Calculated properties

wurtzite GaN (P63mc), Mn on Ga's site next to a vacancy of N, charge -1, spin 2, about C1 symmetry, nucleus: Ga with 3 N at 1.96 to 2.00 Å, 2.82 Å from the atom with the most spin
functional: DD-PBE0 on HSE06 geometries
remark: may be spin-contaminated; the isotropic part lacks core polarization
isotropic hyperfine parameter a(⁶⁹Ga): -83.7 MHz
Ga-69 dipolar hyperfine constant A$_{dip}$ (A∥ = A$_{iso}$ + 2A_dip): -3.01 MHz